Simulation summary

interstitial O at the coincidence interface of RuAl(110) with Ti-terminated TiN(111), one solute atom per 1.64 nm², matched at 13:21 surface cells, rotated by 11.3°, TiN strained by 1.7% and -1.2% by r2SCAN meta-GGA (remark: not checked against measurements; an idealized interface, with no sites tried inside the TiN) => segregation energy from an interstitial site in bulk RuAl (negative if bound) (most stable site) -2.33 eV
reaction [Ti(H2O)6]³⁺ ⇌ [Ti(OH)(H2O)5]²⁺ + H⁺ in aqueous solution by r2SCAN-D4/SMD//B3LYP-D4 with 12 explicit outer waters (remark: the same calculation in ωB97M-V/SMD missed its lab check; the method's mean absolute error on like measurements is 2.6 log units) => pKa at 25 °C -0.9
bare W(110), F atom (bonded to 3 W of the surface; one of 2 alike) of reacted ClF3 (split into Cl (on W) and 3 × F (on W)), coverage 0.88 per nm² by PBEsol ΔSCF on r2SCAN+rVV10 geometries (remark: its lab check passed, but had no case like this; other products may be lower) => core-level F 1s binding energy (from the Fermi level, calibrated to one measured line) 684.87 eV
ZnInGaO4 (indium gallium zinc oxide) (space group R3m, rhombohedral), indium-site zirconium, ordered model, charge +1 by r2SCAN meta-GGA => distance from Zr to O (the 3 nearest O) 2.11 Å, stretching force constant between Zr and O (the 3 nearest O) 5.9 eV/Å², distance from Zr to O (the 4th to 6th nearest O) 2.18 Å, stretching force constant between Zr and O (the 4th to 6th nearest O) 2.6 eV/Å², distance from Zr to O (the 7th nearest O) 2.60 Å, stretching force constant between Zr and O (the 7th nearest O) -2.2 eV/Å²
gas-phase DEA channel ZrF3(NH2) + e⁻ → ZrF3⁻ + NH2 by ωB97M-V//ωB97X-D3(BJ) (remark: not checked against measurements) => thermochemical threshold energy at 0 K 3.35 eV
β-Si3N4(0001) with a mixed termination of 6.0 NH2 nm⁻² and 6.0 NH nm⁻², etch step (*N)2(*NH)SiF + H2O(g) → (*N)2SiF(OH)···*NH2 (H2O adding across the Si-N back bond (to *NH); biaxially strained by -4%), 1.38 nm² cell by r2SCAN+rVV10 (remark: charges from the smooth valence density) => Bader charge of the reacting Si atom at the transition state 3.16 e, Bader charge of the reacting N atom at the transition state -1.93 e, Bader charge of the reacting O atom at the transition state -1.41 e, Bader charge of the reacting H atom at the transition state 0.58 e
amorphous multicomponent oxide with In, Ga and Zn cations in a mole ratio of 1:1:4, Ga atom (bonded to 4 O; 3.31 Å from the defect) at an O vacancy (charge 0; the missing O was bonded to 1 In, 1 Ga and 1 Zn; nearest metals Ga at 1.4 Å, Zn at 1.5 Å, In at 2.8 Å, Ga at 3.3 Å and Zn at 3.5 Å) by LAK on r2SCAN geometries (remark: such values missed their lab check; a learned potential made the glass) => quadrupole coupling C_Q of ⁷¹Ga -20.6 MHz
amorphous HfO2, reaction Hf-O + H2O → Hf-OH + H-O of one molecule with one Hf-O bond, at one 2.08 Å bond picked for a low transition state, with the attacked Hf bonded to 6 O, and the leaving O to 3 Hf at angles of 106° and 147° to the bond by PBE0-D3(BJ) on r2SCAN+rVV10 geometries (remark: the same calculation in r2SCAN+rVV10 missed its lab check on reaction energies; a learned potential made the glass; other bonds change too; the search is unsure in glasses with a metal; the attacked bond doesn't fully break) => reaction energy (from the free gas and the empty glass, negative if favourable) -0.80 eV
ZrZn22 (space group Fd-3m, cubic) by r2SCAN+rVV10//rev-vdW-DF2 (remark: not checked against measurements) => harmonic enthalpy of formation at 298 K -0.080 eV/atom
Mo5Ge3 (space group I4/mcm, tetragonal), r2SCAN structure by r2SCAN + spin-orbit coupling + Boltzmann transport with a constant mean free path (remark: not checked against measurements) => transverse orbital magnetoresistance Δρ/ρ (averaged over three axes, with field times mean free path at 100 T nm) 2.2 %, transverse orbital magnetoresistance Δρ/ρ (averaged over three axes, with field times mean free path at 1000 T nm) 58 %, longitudinal orbital magnetoresistance Δρ/ρ (averaged over three axes, with field times mean free path at 100 T nm) 1.2 %, longitudinal orbital magnetoresistance Δρ/ρ (averaged over three axes, with field times mean free path at 1000 T nm) 21 %
monoclinic ZrO2 (space group P21/c), interstitial O next to interstitial O, charge +1, spin 1/2, about C1 symmetry, nucleus: Zr with 8 O at 2.05 to 2.83 Å, 2.83 Å from the atom with the most spin by r2SCAN on HSE06 geometries (remark: the isotropic part is numerically unsure by about 3 MHz; the isotropic part lacks core polarization; in a test radical the isotropic part was over 25% off the all-electron value) => isotropic ⁹¹Zr hyperfine coupling a -5.14 MHz
gaseous Ru(cod)(CO)3, 10 Pa in 100 Pa of N2, cod: 1,5-cyclooctadiene by unimolecular rate theory on ωB97M(2)//PBE0-D3(BJ) (remark: the same calculation in ωB97M-V missed its lab check on main-group rates; faster routes may be missing) => log10 of an upper bound on the total one-step unimolecular decomposition rate in s⁻¹ (100 °C) -2.0, log10 of an upper bound on the total one-step unimolecular decomposition rate in s⁻¹ (200 °C) 2.2, log10 of an upper bound on the total one-step unimolecular decomposition rate in s⁻¹ (300 °C) 5.0, log10 of an upper bound on the total one-step unimolecular decomposition rate in s⁻¹ (400 °C) 6.4, temperature at which an upper bound on the total one-step unimolecular decomposition rate reaches 0.01 s⁻¹ 100 °C
lone Sb ad-atom directly on TiN(100), with no layer in between by rev-vdW-DF2 (remark: the same calculation in r2SCAN+rVV10 missed its lab check on barriers; the program warned about an electronic state) => hopping diffusion barrier in the easiest direction 0.884 eV
amorphous SiO2 with a methylated surface, used as a model of SiOCH, having 2.8 Si-CH3 and 1.4 OH per square nanometer, bis(ethylcyclopentadienyl)ruthenium adsorbed on a full inhibitor layer of (dimethylamino)trimethylsilane (bound by SiMe3(NMe2) + H* → SiC3H9* + C2H7N; 0.7 per nm²), 1.45 nm² cell by ωB97M-V//r2SCAN+rVV10 (remark: not checked against measurements; one patch of a glass that a learned potential made; the slab may have a lower form) => molecular adsorption energy (negative if bound) -0.82 eV
P21/c monoclinic phase of ZrO2 with Lu dopants on 6.25% of cation sites and Ta co-dopants on 6.25%, stress-free, one quasi-random Zr28Lu2Ta2O64 cell by DFT (PBEsol) (remark: not checked against measurements) => energy relative to the polar Pca21 phase -49.7 meV per formula unit
reaction in which gaseous Ir(acac)(CO)2 and SiH2I2 swap ligands to produce gaseous IrI(CO)2 and SiH2IOC(CH3)(CHC(CH3)(O)), acac: acetylacetonate by ωB97X-D3(BJ) => transition-state entropy at 298 K and 1 bar (relative to the separated reactants, singlet path, step 2 of 2) -176.5 J/(mol K), zero-point contribution to the transition-state enthalpy (relative to the separated reactants, singlet path, step 2 of 2) 0.8 kJ/mol
hydrogenated amorphous silicon carbonitride (SiCN:H) with 21% H (modelled as Si46N32C26H28), reaction Si-C + H2O → Si-OH + H-C of one molecule with one Si-C bond, at one 1.9 Å bond picked as typical, with the attacked Si bonded to 2 N and 2 C, and the leaving C to 2 H and 2 Si at angles of 107°, 110° and 112° to the bond, at the transition state by r2SCAN+rVV10 (remark: the glass is a bond-switching model) => Bader charge of the attacked Si 2.98 e, Bader charge of the leaving C -1.24 e, Bader charge of the molecule's O -1.45 e, Bader charge of the transferred H 0.62 e
amorphous InZnO_x (In/Zn = 1/1), O atom (bonded to 3 In and 1 Zn; 2.90 Å from the defect) at an O vacancy (charge 0; the missing O was bonded to 3 In and 1 Zn; nearest metals In at 2.0 Å, In at 2.4 Å, Zn at 2.6 Å, In at 2.8 Å and Zn at 3.4 Å) by r2SCAN meta-GGA (remark: such values missed their lab check; a learned potential made the glass) => quadrupole coupling C_Q of ¹⁷O -1.58 MHz, field-gradient asymmetry η 0.78
P21/c monoclinic phase of HfO2 with In dopants on 12.5% of cation sites and Nb co-dopants on 12.5%, stress-free, one quasi-random Hf24In4Nb4O64 cell by DFT-LDA (remark: not checked against measurements) => mean optical permittivity 5.23
Ni2Al3 (space group P-3m1), randomly placed Ni vacancies, 12.0 per 100 lattice sites, or 30% of the Ni sites by DFT (PBEsol) => density 4.13 g/cm³, volume change from the perfect crystal with as many sites (uncertain by 0.5 points or more) -2.4 %
SiH2(NEt2)2 adsorbed on Si(111), with one H on each top Si atom, coverage 0.65 per nm², intact by HSE06-D3//r2SCAN+rVV10 (remark: not checked against measurements) => adsorption energy (negative if bound) -0.69 eV
TiO2 (structure type: anatase), (001) film at +0.5% biaxial strain, space group I41/amd, the ideal anatase cell's axes a ≤ b by DFT (PBEsol) (remark: not checked against measurements) => lattice constant a 3.789 Å, lattice constant b 3.789 Å, lattice constant c 9.481 Å, volume per formula unit 34.02 Å³
germanium interstitial in amorphous Al2O3, charge +2, mean over cells by r2SCAN+rVV10 on r2SCAN geometries (remark: not checked against measurements; a learned potential made the glass; a lower path may be missing; a saddle is unconfirmed) => barrier to migrate 10 Å from its lowest site 3.74 eV
O at the Σ7 (321)[-111] symmetric tilt grain boundary in fcc Ir, one solute atom per 0.83 nm² by r2SCAN meta-GGA (remark: only its sign was checked against measurements) => Rice-Wang change in the work of separation per solute atom (negative if embrittling) (solute at its most stable site on either fracture surface) -3.26 eV, change in the work of separation per area (solute at its most stable site on either fracture surface) -0.63 J/m²
(O2)_i in a-InGaO (In:Ga = 2:1), at a site beside a void where it rests at charge 0 as a triplet O2 molecule, with O bonded to Ga at 2.33 Å, and O bonded to In at 2.41 Å by HISS (remark: a learned potential made the glass; not checked against measurements, and a related check on crystals missed; one site in one model; includes a lasting rearrangement of the glass) => effective correlation energy U 1.33 eV
GaAs (F-43m) with Te on 6.25% of the As sites (1.4×10²¹ cm⁻³), periodic array of neutral dopants, at the undoped r2SCAN lattice, no spin-orbit coupling by LAK on r2SCAN geometries (remark: the same calculation in HSE06 missed its lab check) => rise of the absorption edge (undoped host with as many electrons in rigid bands) 0.758 eV, optical effective mass (undoped host with as many electrons in rigid bands) 0.249 m_e, unscreened plasma energy (undoped host with as many electrons in rigid bands) 2.76 eV
aqueous [CeCl(H2O)7]²⁺, dodecahedral, doublet by B3LYP-D4/C-PCM with 12 explicit outer waters => mean bond length from Ce to Cl 2.996 Å, mean bond length from Ce to water 2.576 Å, number of hydrogen bonds donated to the outer waters 13, number of hydrogen bonds accepted from the outer waters 6
electron-attachment-induced fragmentation of vapor-phase SiH(NiPr2) into Si(NiPr2)⁻ and neutral H by B2GP-PLYP-D3(BJ)//ωB97X-D3(BJ) (remark: not checked against measurements; a ground state's spin is unsure) => thermochemical threshold energy at 0 K 3.08 eV
gaseous InMe(OtBu), name: (tert-butoxo)(methyl)indium by binary-encounter-Bethe (BEB) theory on Hartree-Fock orbitals with an ωB97M-V threshold (remark: not checked against measurements) => total electron-impact ionization cross section at 8 eV 0.109 Å², total electron-impact ionization cross section at 10 eV 0.427 Å², total electron-impact ionization cross section at 12 eV 0.978 Å², total electron-impact ionization cross section at 15 eV 2.49 Å², total electron-impact ionization cross section at 20 eV 6.57 Å², total electron-impact ionization cross section at 30 eV 12.5 Å²
C15 CaPd2 (space group Fd-3m, cubic), r2SCAN structure by LAK => ballistic conductance per area (across the (001) plane) 0.401 ×10¹⁵ S/m², ballistic conductance per area (across the (110) plane) 0.404 ×10¹⁵ S/m², ballistic conductance per area (across the (111) plane) 0.401 ×10¹⁵ S/m²
amorphous In-Ga-Zn oxide (In:Ga:Zn = 1:1:2), Ga atom (bonded to 4 O; 3.83 Å from the defect) at interstitial H (charge -1; as a hydroxyl; nearest metals Ga at 2.4 Å, In at 2.7 Å, In at 2.8 Å, Zn at 3.0 Å and In at 3.0 Å) by r2SCAN meta-GGA (remark: not checked against measurements; a learned potential made the glass; it may ionize in a larger cell; metals trap two of the electrons, and in HSE06 such forms are almost never as stable as charge +1; includes a lasting rearrangement of the glass; without the cell's charged background, about 0.2 eV higher per unit of positive charge; with the core hole its sign may differ) => initial-state Ga 1s binding-energy shift (relative to its element's mean in the defect-free film) 0.15 eV, initial-state Ga 1s binding-energy shift (relative to the same atom without the defect) 0.06 eV
*AlH(CH3)Cl → *Al(CH3)Cl + *H on the Al/Ni-terminated NiAl(110) facet by rev-vdW-DF2 => Al-H distance in the transition state (breaking bond) 2.51 Å, magnitude of the transition state's imaginary frequency (rigid slab) 294 cm-1, net Bader charge on the adsorbate in the transition state -0.01 e, zero-point correction to the forward barrier -0.05 eV